Compound	Symmetry	Case	Functional	DOS near E_F (about ±0.4 eV) [states/eV per atom]	max. atomic spin moment m_s [Bohr magnetons]	Strain energy [meV per atom]	Average of the two in-plane principal stresses (tension taken as positive) [GPa]
FeMnPtNi	#47	(001) in-plane biaxial strain of +2%	PBEsol	0.921	3.174	7.367	4.584